DFT results

| compound | symmetry | case | method | remark | result |
|---|---|---|---|---|---|
| LaIr2Ge2 | P4/nmm, no. 129 | (1 0 0) facet, 8.5 Å thick film | optB88-vdW | - | density of states within about 0.2 eV of the Fermi level 0.502 states/eV per atom |
| Ge3Si6C | Imm2 | neutral Ge vacancy (site 3 of 3), 50-atom cell | r²SCAN | doubtful: the average over energy may be far from the value at the Fermi level itself, and can even change the other way | density of states within about 0.4 eV of the Fermi level 0.048 states/eV per atom |
| ordered Sn0.6Ge0.4 | C2, no. 5 | Sb substitutional on Sn (site 1 of 6), substitution level 1/18 | DFT-LDA | doubtful: it includes the strain energy of another functional's geometry | substitution energy 0.36 eV |
| FeCo5 | Cmmm, no. 65 | - | HISS | - | density of states within about 0.2 eV of the Fermi level 0.252 states/eV per atom; spin polarisation near the Fermi level -26.60 %; largest spin moment on one atom 3.532 μB |
| Ta5Ru | P4/mmm, no. 123 | (1 1 0) facet, 11.3 Å thick film | HSE | - | density of states within about 0.2 eV of the Fermi level 0.613 states/eV per atom |
| ScBiO3 | P2_1/c, no. 14 | (0 0 1) facet, 11.3 Å thick film | HSE | - | ionization potential 6.12 eV |
| SrAgCu2Sb2 | P-3m1, no. 164 | (10-10) facet, 7.6 Å thick film | r2SCAN+SOC | - | work function 4.68 eV |
| DyTi2Ga4 | I4/mmm, no. 139 | - | r²SCAN | - | density of states within about 0.4 eV of the Fermi level 0.816 states/eV per atom; spin polarisation near the Fermi level -37.87 %; largest spin moment on one atom 4.812 μB |
| Ir3Co2 | R-3m, no. 166 | (10-11) facet, 9.2 Å thick film | GGA-PBEsol | - | work function 5.08 eV |
| Ti5Cu2Ni | I4/mmm, no. 139 | - | GGA-PBEsol | - | shear modulus (Hill average) 26.98 GPa; Young's modulus (Hill average) 76.12 GPa; highest zone-centre vibration of the computed cell 256.1 cm⁻¹; Poisson's ratio (Hill average) 0.411; longitudinal speed of sound in a polycrystal 5.345 km/s; transverse speed of sound in a polycrystal 2.082 km/s |
| YCd2SbO6 | R3 | neutral Y vacancy, 40-atom cell, from the pure elements | HSE | doubtful: it includes the strain energy of another functional's geometry | formation energy 15.15 eV |
| Sc4IrCo2 | R-3m, no. 166 | neutral Co on the Ir site, supercell size: 28 atoms, reference: pure elements | TM | doubtful: it includes the strain energy of another functional's geometry | formation energy 1.40 eV |
| BiSbSe2Te | R3m | sheet, 2 layers | rev-vdW-DF2 | - | electron affinity 5.02 eV |
| TiRu5Al4 | P4/mmm | (110) surface, 4.2 Å film | HSE | - | density of states within about 0.2 eV of the Fermi level 0.552 states/eV per atom |
| Ta3W2Mo | P2/m, no. 10 | - | HSE | - | theoretical band gap 0.00 eV |
| ilmenite-type calcium stannate | - | (11-20) facet, 11.0 Å thick film | GGA-PBEsol | - | theoretical smallest direct gap 2.335 eV |